First-principles data

## Cu<sub>4</sub>Zn<sub>2</sub>Si<sub>2</sub>Te<sub>7</sub>Se in P1
HSE06 results
mass density: 5.600 g/cm³
average nearest-neighbour interatomic distance: 2.518 Å
lattice parameter a: 7.258 Å
lattice parameter b: 7.259 Å
lattice parameter c: 8.411 Å
average distance d<sub>avg</sub> from Te to the 4 nearest atoms: 2.585 Å

## BaLaPd<sub>2</sub>Ga<sub>2</sub> in P-3m1, Au<sub>Pd</sub> center, substituted fraction x = 1/8
MACE-MPA-0 (machine-learned potential) results
substitution energy: 0.14 eV

## Ba2PtSi in Amm2, Cs substituting for Ba (next to 6 Ba, 3 Pt and 4 Si), 1 in 16
PBEsol results
substitution energy: 1.17 eV

## In<sub>2</sub>GeSiO<sub>7</sub> in Cm, Sn<sub>In</sub> center, substituted fraction x = 1/6
HSE06 results
remark: doubtful: it includes the strain energy of another functional's geometry
substitution energy: 1.96 eV

## ScWF<sub>6</sub> in Fm-3m, neutral V<sub>W</sub> center, pure-element reservoirs, 32-atom supercell
mBEEF results
remark: doubtful: it includes the strain energy of another functional's geometry
defect formation energy: -1.84 eV

## (111)-oriented alpha′-Ag<sub>3</sub>In surface, d<sub>slab</sub> = 9.6 Å
HSE06 results
remark: doubtful: it includes the strain energy of another functional's geometry
surface energy γ: 0.67 J/m^2

## MnFeAs in P-62m, Ge<sub>As</sub> center (next to 6 Fe and 3 Mn), substituted fraction x = 1/9
r²SCAN results
substitution energy: 0.13 eV

## Hf<sub>2</sub>Ta<sub>4</sub>NbC<sub>7</sub> in I4mm, B<sub>C</sub> center (site 7 of 7), x_B = 7.14%
vdW-DF2 results
electronic DOS in a window of about ±0.4 eV centered on the Fermi energy: 0.311 states/eV per atom

## Cd<sub>3</sub>HgZn<sub>3</sub>S<sub>7</sub> in R3m, neutral Cd<sub>Zn</sub> center (site 3 of 3), 42 atoms per supercell
HSE06 results
theoretical largest energy gap near the Fermi level: 1.677 eV
theoretical HOMO-LUMO energy gap ΔE<sub>HL</sub>: 1.677 eV

## Cd<sub>4</sub>ZnSTe<sub>4</sub> in R3m
HSE06 results
lattice parameter a: 4.483 Å
lattice parameter c: 55.11 Å
mass density: 5.492 g/cm³
average nearest-neighbour interatomic distance: 2.699 Å
shortest interatomic distance: 2.543 Å

## Ba<sub>4</sub>SnSi<sub>3</sub>Ge<sub>4</sub> in P1
PBEsol results
E<sub>form</sub>: -0.49 eV per atom

## YSc<sub>2</sub>Pd<sub>4</sub>In in R-3m
MACE-MPA-0 (machine-learned potential) results
compression modulus: 92 GPa

## YRh<sub>2</sub>GaSi in P4/nmm
r²SCAN+SOC results
electronic DOS in a window of about ±0.4 eV centered on the Fermi energy: 0.536 states/eV per atom

## InGaS<sub>2</sub> in C2/m
MACE-MPA-0+D3(BJ) (machine-learned potential) results
polycrystalline shear modulus in the Voigt-Reuss-Hill approximation: 23.78 GPa
aggregate Young's modulus Y (VRH): 57.77 GPa
frequency of the highest optical mode at Γ in the computed cell: 327.2 cm^-1
mixing enthalpy with respect to R-3m GaS and R-3m InS: 16.70 meV/atom
Poisson's ratio (Voigt–Reuss–Hill average): 0.215

## Ca<sub>4</sub>LuB<sub>3</sub>O<sub>10</sub> in Cm, Si<sub>B</sub> center (site 2 of 2), substituted fraction x = 1/6
r²SCAN results
total spin moment per cell: 1 μB
maximum local spin moment: 0.114 μB

## (10-10)-oriented Ti<sub>3</sub>IrCo<sub>2</sub> surface in P-3m1, d<sub>slab</sub> = 3.7 Å
PBEsol+DMFT results
maximum long-time d-shell magnetic moment in the paramagnetic phase: 0.214 μB
instantaneous d-shell moment (maximum over sites): 1.619 μB
quasiparticle mass enhancement: 1.234

## (100)-oriented Ag<sub>2</sub>GaBO<sub>4</sub> surface in I-4, d<sub>slab</sub> = 12.1 Å
r²SCAN results
electron affinity: 4.62 eV

## (001)-oriented beta-antimony tetroxide surface, d<sub>slab</sub> = 9.1 Å
LDA results
E<sub>vac</sub> − E<sub>F</sub>: 5.70 eV

## GaGeSe in R-3m, two-dimensional crystal, 1L
LDA results
E<sub>form</sub>: -0.35 eV per atom

## Hf<sub>6</sub>PtSn in Pm-3, neutral V<sub>Pt</sub> center, pure-element reservoirs, 32-atom supercell
MACE-MPA-0 (machine-learned potential) results
defect formation energy: 4.75 eV

## BaCo2N2 in I4/mcm, (101) surface, 7.5 Å film
vdW-DF2 results
theoretical bandgap: 0.00 eV

## MgPd3Cu2, (10-10) film, about 7 Å thick ({211} on the underlying cubic axes), with Ni for the outermost Cu
HSE06 results
remark: doubtful
spin polarisation near the Fermi level: -9.00 %

## As<sub>4</sub>S<sub>3</sub>Te<sub>3</sub> in Cm, two-dimensional crystal, 1L
r²SCAN+D3(BJ) results
remark: doubtful: it includes the strain energy of another functional's geometry
E<sub>form</sub>: 0.03 eV per atom

## TaSnSe<sub>2</sub> in P6<sub>3</sub>/mmc
HSE06 results
remark: doubtful: it includes the strain energy of another functional's geometry
E<sub>form</sub>: -0.70 eV per atom

## Al<sub>5</sub>As<sub>2</sub>Sb<sub>3</sub> in R3m, neutral V<sub>Al</sub> center (site 1 of 5), pure-element reservoirs, 40-atom supercell
r²SCAN results
remark: doubtful
defect formation energy: 2.66 eV

## CaRhP in P2<sub>1</sub>3, C<sub>P</sub> center, substituted fraction x = 1/8
r²SCAN results
substitution energy: 2.62 eV

## (10-10)-oriented ZrTiSn surface in P-62m, d<sub>slab</sub> = 12.9 Å
r²SCAN results
E<sub>vac</sub> − E<sub>F</sub>: 3.78 eV

## BaSrSi in F-43m
MACE-MPA-0+D3(BJ) (machine-learned potential) results
polycrystalline shear modulus in the Voigt-Reuss-Hill approximation: 16.71 GPa
aggregate Young's modulus Y (VRH): 42.47 GPa
stiffness matrix element C11: 64.43 GPa
stiffness matrix element C12: 14.05 GPa
stiffness matrix element C44: 12.63 GPa
Poisson's ratio (Voigt–Reuss–Hill average): 0.271

## Sn<sub>4</sub>GeS<sub>4</sub>Se<sub>6</sub> in P1, Ga<sub>Sn</sub> center (site 4 of 4), substituted fraction x = 1/8
HSE06+D3(BJ) results
remark: doubtful
theoretical largest energy gap near the Fermi level: 0.821 eV

## Sr5N2Se2 in C2/m
PBEsol results
remark: doubtful
average high-frequency dielectric constant: 6.415
isotropically averaged refractive index n(λ → ∞): 2.533

## (100)-oriented Pd<sub>3</sub>In surface in Pmmn, d<sub>slab</sub> = 9.2 Å
PBEsol results
theoretical bandgap: 0.00 eV

## MgZn<sub>3</sub>S<sub>3</sub>Te in Pm
r²SCAN+D3(BJ) results
E<sub>form</sub>: -1.04 eV per atom